{"compound": "SiO₂(101) (α-cristobalite, single SiOH: 4.9 nm⁻²)", "system": "O atom (in C7H9MgO3; bonded to C and O; one of 2 alike) of the adsorbed product of the step O-Mg(EtCp)* + O3 → O-Mg(EtCpO3)* (earlier: Mg(EtCp)2 binds at O-H and loses EtCp as EtCpH), adsorbate coverage of 0.61 per nm²", "method": "r²SCAN on r²SCAN+rVV10 geometries", "remark": "the product may have lower forms", "Bader effective charge of oxygen in the ground state [e]": -0.55, "range (max − min) of O 1s shifts over like atoms in the initial-state approximation [eV]": 0.06}
{"compound": "normal spinel Al₂MgO₄", "system": "Ir on the Mg site, using elemental reference phases for the atomic chemical potentials", "method": "HSE06", "remark": "a hybrid suits this metal reservoir poorly; not checked against measurements", "formation energy in the -2 charge state with the Fermi level at the valence band maximum [eV]": 19.70, "formation energy in the -3 charge state with the Fermi level at the valence band maximum [eV]": 26.13}